DFT results

[transition-state theory on HSE06-D3(BJ)//r2SCAN+rVV10] amorphous SiO₂ with 4.1 OH/nm², reaction O-H* + HfCp2Cl2 → O-Hf(C5H5)2Cl* + HCl (HfCp2Cl2 = dichlorobis(cyclopentadienyl)hafnium) at a full inhibitor layer of acetic acid (bound by AcOH + OH* → C2H3O2* + H2O; 3.4 per nm²), less one molecule per cell,, 1.45 nm² surface unit cell, gas-phase pressure of 10 Pa (remark: not checked against measurements; an unconfirmed saddle; one patch of a glass that a learned potential made; the separated products may be too high; the slab has a lower form; with estimated vibrations): base-10 logarithm of the per-site net rate in s⁻¹ at 150 °C, assuming no competing reactions = -2.4, base-10 logarithm of the per-site net rate in s⁻¹ at 250 °C, assuming no competing reactions = -2.4, base-10 logarithm of the per-site net rate in s⁻¹ at 350 °C, assuming no competing reactions = -2.4